Computed values

Q: What does r2SCAN with HSE06 band edges give for lanthanum incorporated on the strontium sublattice in cubic perovskite strontium metasilicate (defect formation energy minimized over growth conditions)?
A: The formation energy with Fermi level in mid gap is -1.15 eV.

Task: estimate the r2SCAN+rVV10 with HSE06 band edges result for a vacant germanium site in chalcopyrite cadmium germanium diarsenide (space group I-42d) (defect formation energy minimized over growth conditions).
Answer: formation energy with Fermi level in mid gap 1.64 eV

Task: estimate the r2SCAN with HSE06 band edges result for lithium incorporated on the calcium sublattice in monocalcium gallate (space group Pna21) (lattice site 4a (0.18 0.49 0.05), growth environment most favourable for its incorporation).
Answer: formation energy with Fermi level in mid gap 1.55 eV

Q: What does r2SCAN with HSE06 band edges give for lanthanum incorporated on the strontium sublattice in SrWON2 (space group P1) (1a site (0.74, 0.77, 0.75), in equilibrium with the host's decomposition products)?
A: The formation energy with Fermi level in mid gap is -0.64 eV.

Task: estimate the r2SCAN with HSE06 band edges result for cobalt incorporated on the scandium sublattice in Sc4SeS5 (space group C2/m) (4i, frac. coords. 0.18 0 0.12, growth conditions minimizing the defect's E_form).
Answer: formation energy with Fermi level in mid gap 1.31 eV

Task: estimate the r2SCAN+rVV10 with HSE06 band edges result for arsenic on the gallium site in Ga2SbAs (space group I-42d) (defect formation energy minimized over growth conditions).
Answer: formation energy with Fermi level in mid gap 2.05 eV

Q: What does r2SCAN with HSE06 band edges give for a vacant oxygen site in tricalcium tungstate (space group R-3) (18f site at (0.03, 0.19, 0.4), most favorable growth conditions for the defect) (remark: further charges may be stable)?
A: The formation energy with Fermi level in mid gap is -0.01 eV.

Q: What does r2SCAN with HSE06 band edges give for an interstitial hydrogen atom in AuGeAs (space group C2) (defect formation energy minimized over growth conditions)?
A: The formation energy with Fermi level in mid gap is 1.51 eV.